indium rhenium oxide (In6ReO12) (space group R-3, no. 148) / DFT-HSE06 / theoretical minimum direct band gap: 1.56 eV
Tl2PbCu(NO2)6 (space group Fmmm, no. 69) / DFT-HSE06 / theoretical minimum direct band gap: 2.34 eV / theoretical band gap in the presence of spin-orbit coupling: 2.17 eV
K2SnCl4·H2O (space group Pnma) / DFT-HSE06 / theoretical minimum direct band gap: 4.73 eV / theoretical band gap in the presence of spin-orbit coupling: 4.64 eV / theoretical minimum direct band gap with spin-orbit coupling: 4.67 eV
MgSO3·6H2O (space group R3, no. 146) / DFT-HSE06 / theoretical minimum direct band gap: 6.79 eV / theoretical band gap in the presence of spin-orbit coupling: 6.58 eV
ZnWN2 (space group P63mc) / GW (G0W0@HSE06) / theoretical minimum direct band gap: 2.00 eV / spectral weight of the quasiparticle peak at the VBM: 0.80 / Z factor at the conduction band edge: 0.81
cesium potassium yttrium chloride (Cs2KYCl6) (space group P2_1/c, no. 14) / DFT-HSE06 / theoretical minimum direct band gap: 6.78 eV / theoretical band gap in the presence of spin-orbit coupling: 6.73 eV
silver magnesium tin sulfide (Ag2MgSnS4) (space group P-42m, no. 111) / GW (G0W0@r2SCAN) / theoretical minimum direct band gap: 1.79 eV / spectral weight of the quasiparticle peak at the VBM: 0.75 / Z factor at the conduction band edge: 0.78 / theoretical band gap in the presence of spin-orbit coupling: 1.76 eV / theoretical minimum direct band gap with spin-orbit coupling: 1.76 eV
BaIn2Si3O10 (space group P21/m) / DFT-r2SCAN / theoretical minimum direct band gap: 3.85 eV
cesium barium protactinium selenide (Cs2BaPaSe4) (space group P2/m, no. 10) / DFT-HSE06 / theoretical minimum direct band gap: 2.21 eV
K(H2)(SH) (space group Pmc2_1, no. 26) / DFT-HSE06 / theoretical minimum direct band gap: 4.94 eV / theoretical band gap in the presence of spin-orbit coupling: 4.70 eV
calcium copper plutonium oxide (CaCuPu2O8) (space group Cmmm, no. 65) / DFT-HSE06 / theoretical minimum direct band gap: 2.24 eV
potassium lanthanum oxide (KLaO2) (space group R-3m, no. 166) / GW (G0W0@r2SCAN) / theoretical minimum direct band gap: 5.87 eV / spectral weight of the quasiparticle peak at the VBM: 0.76 / Z factor at the conduction band edge: 0.84 / theoretical band gap in the presence of spin-orbit coupling: 5.79 eV / theoretical minimum direct band gap with spin-orbit coupling: 5.79 eV